compound	space group	functional	enthalpy of formation [eV atom⁻¹]
monoclinic ordered BiInTe2.5S0.5	Pm	rVV10	-0.26
orthorhombic Ag3Cu2Rh4	Immm	PET-OMAD-S (machine-learned potential)	0.24
tetragonal AuCa5Pd4	P4/mmm	PBEsol	-0.65
GaAl2P3	P31m	r2SCAN+D3(BJ)-ATM	-0.65